DFT results

At the r2SCAN+rVV10 level, a 2-atom Mn cluster on β-Si3N4(10-10) with 4.5 NH2 and 4.5 NH per nm² (unreacted with the surface) (remark: this method missed its lab check; may include a change of the surface itself) shows an energy of the heaped or upright form relative to the flat-lying form of 0.14 eV.
According to rev-vdW-DF2, In5 cluster adsorbed on clean GaAs(110) (non-reacted adsorption configuration) (remark: the same calculation in r2SCAN+rVV10 missed its lab check; a larger cell may hold a lower, longer shape; the flat form isn't level) has an energy of the heaped or upright form relative to the flat-lying form of -0.12 eV.
At the PBEsol level, a cluster of 5 Re atoms on the bare monoclinic HfO2(-111) surface (non-reacted adsorption configuration) (remark: the same calculation in r2SCAN+rVV10 missed its lab check; the flat form isn't level) shows an energy of the heaped or upright form relative to the flat-lying form of -2.03 eV.
According to r2SCAN+rVV10, W_3/NH-TiN(111) (full NH layer on the next N sites) (non-reacted adsorption configuration) (remark: this method missed its lab check; rests on an intact structure that is metastable against reacting with the surface; an idealized termination) has an energy of the heaped or upright form relative to the flat-lying form of -0.21 eV.
At the PBEsol level, Pd_6/θ-TaN(0001) with 1 ML NH occupying the next N sites (non-reacted adsorption configuration) (remark: the same calculation in r2SCAN+rVV10 missed its lab check; a lower flat form between the capping groups may have been missed; a larger cell may hold a lower, longer shape; an idealized termination) shows an energy of the heaped or upright form relative to the flat-lying form of -2.06 eV.
According to r2SCAN+rVV10, Re_6/CoSi2(111) (bare, Si-Co-Si-terminated) (non-reacted adsorption configuration) (remark: this method missed its lab check; a much lower form counts as reacted only by a slightly stretched bond; rests on an intact structure that is metastable against reacting with the surface; the flat form isn't level) has an energy of the heaped or upright form relative to the flat-lying form of 0.63 eV.
According to r2SCAN+rVV10, a 4-atom Sn cluster on Pt(111) (unreacted with the surface) (remark: this method missed its lab check; the program warned about an electronic state) has an energy of the heaped or upright form relative to the flat-lying form of 2.52 eV.
At the PBEsol level, Zn_4 on 2D hexagonal BN (monolayer) (non-reacted adsorption configuration) (remark: the same calculation in r2SCAN+rVV10 missed its lab check) shows an energy of the heaped or upright form relative to the flat-lying form of -0.66 eV.
According to PBEsol, a 4-atom Al cluster on bare Si(100), with buckled dimers (p(2×2)) (unreacted with the surface) (remark: the same calculation in r2SCAN+rVV10 missed its lab check) has an energy of the heaped or upright form relative to the flat-lying form of 1.88 eV.
According to r2SCAN+rVV10, nickel cluster containing 6 atoms, supported on iridium(111) (non-reacted adsorption configuration) (remark: this method missed its lab check) has an energy of the heaped or upright form relative to the flat-lying form of 1.03 eV.
At the r2SCAN+rVV10 level, a 4-atom Al cluster on α-cristobalite SiO2(101) with 2.4 OSiMe3 and 2.4 OH per nm² (unreacted with the surface) (remark: this method missed its lab check; may include a change of the surface itself; an atom lies within the surface; rests on an intact structure that is metastable against reacting with the surface; the flat form isn't level) shows an energy of the heaped or upright form relative to the flat-lying form of -0.62 eV.
At the rev-vdW-DF2 level, a cluster of 3 Ru atoms on the bare monoclinic WO3(001) surface (non-reacted adsorption configuration) (remark: the same calculation in r2SCAN+rVV10 missed its lab check; an atom lies within the surface) shows an energy of the heaped or upright form relative to the flat-lying form of 0.63 eV.